Simulation summary

Pt3Pd3GeSi2 in Amm2 (-1.2% biaxial strain in the (001) plane) was studied in PBEsol, where its N(E) within ~0.2 eV of E_F equals 0.200 states/eV per atom, its strain energy equals 1.385 meV per atom and its avg. in-plane stress (+ = tension) equals -1.165 GPa.